Simulation summary

Task: estimate the HSE06+D3 result for wurtzite magnesium sulphide (space group P6$_3$mc).
Answer: enthalpy of formation -1.61 eV per atom
Measurements on MgS (Fm-3m) find a formation enthalpy of -346 kJ/mol (298.15 K).

Task: estimate the r²SCAN+rVV10 result for Ba$_6$Hf$_5$S$_{16}$ (space group I4/mmm).
Answer: compression modulus 76 GPa

Q: What does r2SCAN give for Fe2Co3Si (space group P-3m1)?
A: The enthalpy of formation is -0.34 eV per atom.

Task: estimate the r2SCAN result for pyrite-type MgSe$_2$ (space group Pa$\bar{3}$).
Answer: density 4.48 g/cm³, energy relative to the most stable decomposition products -11 meV/atom and atomization energy per atom 3.25 eV per atom

Task: estimate the r2SCAN result for MgCdSn$_2$As$_4$ (space group I$\bar{4}$).
Answer: atomic volume 28.0 Å^3/atom

Task: estimate the r2SCAN result for Mn2Al13 (space group P-1).
Answer: enthalpy of formation -0.06 eV per atom

Q: What does HSE06 give for TaNbO$_4$ (space group I4$_1$/a)?
A: The calculated direct band gap is 1.68 eV.

Q: What does HSE06 give for HfSn$_2$O$_6$ (space group Pbcn)?
A: The calculated direct band gap is 4.26 eV and the calculated E$_{gap}$ with SO coupling is 4.27 eV.

Q: What does r2SCAN give for Mn$_{13}$Ge$_2$ (space group P$\bar{3}$m1)?
A: The density is 6.46 g/cm³, the energy relative to the most stable decomposition products is 42 meV/atom, the atomization energy per atom is 3.36 eV per atom and the DOS(E$_F$) is 0.68 per eV per atom.

Task: estimate the a hydrogen-like model (on r²SCAN's band mass) result for the Au$_{\mathrm{i}}$ defect in TiSn$_7$O$_{16}$ (space group Immm) (remark: a hydrogen-like estimate).
Answer: donor energy level below the bottom of the conduction band 0.02 eV

Q: What does r²SCAN+rVV10 give for Sr$_2$Al$_2$SiO$_7$ (space group P2$_1$)?
A: The density is 3.82 g/cm³, the energy relative to the most stable decomposition products is -9 meV/atom and the atomization energy per atom is 6.39 eV per atom.

Q: What does the study of doping limits (r²SCAN+rVV10, against HSE06's band edges) give for wurtz-stannite AgCd$_2$GaS$_4$?
A: The n-type pinning energy below the CBM is 0.34 eV and the p-type doping limit relative to the valence band maximum is 0.72 eV.

Q: What does r²SCAN+rVV10 give for magnesium carbodiimide (MgCN$_2$) (space group R$\bar{3}$m)?
A: The position of the hole polaron level relative to the valence band edge is 0.89 eV and the self-trapping energy for holes is 0.22 eV.

Q: What does HSE06 give for Cu2ZnSiSe2S2 (space group C2)?
A: The calculated direct band gap is 2.05 eV, the density is 4.64 g/cm³ and the energy relative to the most stable decomposition products is 11 meV/atom.

Q: What does HSE06 give for HgIn$_4$As$_4$Se (space group R3m)?
A: The calculated energy band gap is 0.30 eV.

Task: estimate the r²SCAN+rVV10 result for C$_3$S$_8$ (space group P$\bar{1}$).
Answer: total magnetic moment per atom 0.00 μ_B/atom